First-principles data

LAK on r2SCAN geometries predicts that germanium (space group Fd-3m) with a substitutional magnesium concentration of 1.4×10²¹ atoms/cm³ (3.12 at.%) (periodic charge-neutral doping, pristine r2SCAN lattice constants, SOC not included, using the L-valley conduction band edge) (remark: the same calculation in HSE06 missed its lab check) has a computed Δ(EC − EV) on doping for the host-like band edges of -0.214 eV. TASK on r2SCAN geometries gives the F-43m phase of ZnTe with Cu-for-Zn substitution at 6.25% of the Zn positions (doping level 1.1×10²¹ cm⁻³) (ordered doping with neutral centers, lattice parameters constrained to undoped r2SCAN+rVV10 values, excluding spin-orbit coupling) (remark: the same calculation in HSE06 missed its lab check) a computed Δ(EC − EV) on doping for the host-like band edges of -0.160 eV. LAK on r2SCAN+rVV10 geometries predicts that 2H-phase WS2 (P63/mmc) with 6.25% substitution of Cl for S (dopant density 2.3×10²¹ cm⁻³) (bulk, neutral dopants in a periodic supercell, pristine r2SCAN+rVV10 lattice constants, 3m site symmetry, SOC neglected) (remark: the same calculation in HSE06 missed its lab check; another form is close in energy, and other methods may prefer it; its carriers are neither clearly free nor bound) has a computed Δ(EC − EV) on doping for the host-like band edges of -0.146 eV. HSE06 on r2SCAN geometries predicts that anatase TiO2 (I41/amd) with Sb on 6.25% of the Ti sites (1.8×10²¹ cm⁻³) (periodic array of neutral dopants, at the undoped r2SCAN lattice, no spin-orbit coupling) (remark: this method missed its lab check) has a computed Δ(EC − EV) on doping for the host-like band edges of 0.097 eV. DFT-r2SCAN gives C-doped InAlP2 (P-4m2, 3.12% of In sites substituted, 3.4×10²⁰ cm⁻³) (ordered-alloy crystal, periodically repeated neutral dopant, fixed undoped r2SCAN cell, mirror-only (m) site, no spin–orbit coupling) (remark: not checked against measurements; another form is close in energy, and other methods may prefer it; other states lie between the host-like edges) a computed Δ(EC − EV) on doping for the host-like band edges of 0.022 eV. DFT-r2SCAN predicts that In-site-doped InAs (F-43m) with 2.8×10²⁰ Pb atoms per cm³ (1.56% of that sublattice) (ordered doping with neutral centers, lattice parameters constrained to undoped r2SCAN+rVV10 values, excluding spin-orbit coupling) (remark: the same calculation in HSE06 missed its lab check; its carriers are neither clearly free nor bound) has a computed Δ(EC − EV) on doping for the host-like band edges of -0.074 eV. HSE06 on r2SCAN geometries gives the F-43m phase of GaSb with Si-for-Sb substitution at 6.25% of the Sb positions (doping level 1.1×10²¹ cm⁻³) (ordered doping with neutral centers, lattice parameters constrained to undoped r2SCAN+rVV10 values, excluding spin-orbit coupling) (remark: this method missed its lab check) a computed Δ(EC − EV) on doping for the host-like band edges of -0.031 eV. DFT-r2SCAN gives As-site-doped AlAs (F-43m) with 6.8×10²⁰ O atoms per cm³ (3.12% of that sublattice) (neutral dopants in a periodic supercell, lattice constants fixed at the undoped r2SCAN values, 3m site symmetry, without SOC) (remark: not checked against measurements; other states lie between the host-like edges) a computed Δ(EC − EV) on doping for the host-like band edges of 0.086 eV. HSE06 on r2SCAN geometries gives P-site-doped AlP (F-43m) with 7.6×10²⁰ S atoms per cm³ (3.12% of that sublattice) (periodically doped with neutral impurities, r2SCAN cell parameters from before doping, excluding SOC) (remark: this method missed its lab check) a computed Δ(EC − EV) on doping for the host-like band edges of -0.006 eV. TASK on r2SCAN geometries gives hexagonal InN (P63mc) in which O substitutes for 1.39% of the N (dopant concentration 4.5×10²⁰ cm⁻³) (periodically doped with neutral impurities, r2SCAN cell parameters from before doping, excluding SOC) (remark: the same calculation in HSE06 missed its lab check) a computed Δ(EC − EV) on doping for the host-like band edges of -0.037 eV. DFT-r2SCAN gives Zn-site-doped ZnTe (F-43m) with 5.6×10²⁰ Li atoms per cm³ (3.12% of that sublattice) (ordered doping with neutral centers, lattice parameters constrained to undoped r2SCAN+rVV10 values, excluding spin-orbit coupling) (remark: the same calculation in HSE06 missed its lab check) a computed Δ(EC − EV) on doping for the host-like band edges of 0.026 eV. HSE06 on r2SCAN geometries predicts that GaN (space group P63mc) doped with 2.7×10²¹ cm⁻³ Zr (6.25% of the Ga sublattice) (periodically doped with neutral impurities, r2SCAN cell parameters from before doping, excluding SOC) (remark: this method missed its lab check; dopant states pin the Fermi level, so the carrier count is an estimate) has a computed Δ(EC − EV) on doping for the host-like band edges of -0.061 eV. TASK on r2SCAN geometries gives Cd-doped GaAlAs2 (P-4m2, 3.12% of Ga sites substituted, 3.4×10²⁰ cm⁻³) (chemically ordered alloy, periodic neutral impurities, r2SCAN lattice of the undoped host, spin-orbit coupling neglected) (remark: the same calculation in HSE06 missed its lab check) a computed Δ(EC − EV) on doping for the host-like band edges of -0.046 eV. LAK on r2SCAN+rVV10 geometries predicts that γ-polytype InSe (R3m) where Cd occupies 3.12% of the In sites, dopant density 5.3 × 10²⁰ cm⁻³ (no SOC, bulk layered, periodic neutral dopants at the undoped r2SCAN+rVV10 lattice constants, 3m site beside 3 Se and 1 In, lower half of the layer in z) (remark: the same calculation in HSE06 missed its lab check; another form is close in energy, and other methods may prefer it) has a computed Δ(EC − EV) on doping for the host-like band edges of -0.024 eV. TASK on r2SCAN geometries gives InAlP2 (P-4m2) with 1.56% Ge substitution for P (3.4×10²⁰ cm⁻³) (chemically ordered alloy, periodic neutral impurities, r2SCAN lattice of the undoped host, spin-orbit coupling neglected) (remark: not checked against measurements; other states lie between the host-like edges; the band edge that is followed isn't the host's outermost in this method) a computed Δ(EC − EV) on doping for the host-like band edges of -0.051 eV. TASK on r2SCAN geometries predicts that InAlP2 (P-4m2) with Be on 12.5% of the In sites (1.4×10²¹ cm⁻³) (ordered alloy, periodic array of neutral dopants, at the undoped r2SCAN lattice, no spin-orbit coupling) (remark: the same calculation in HSE06 missed its lab check; the band edge that is followed isn't the host's outermost in this method) has a computed Δ(EC − EV) on doping for the host-like band edges of 0.018 eV.